| compound | space group | case | functional | local moment of the impurity atom [μ_B] | defect-induced magnetic moment change ΔM [μ_B] |
|---|---|---|---|---|---|
| cubic Co | Fm3̄m, No. 225 | substitutional Sn dopant (SnCo) | RPBE | -0.1 | -3.6 |
| ferrite (Fe) | - | substitutional Cd dopant (CdFe) | GGA-PBEsol | 0.0 | -3.6 |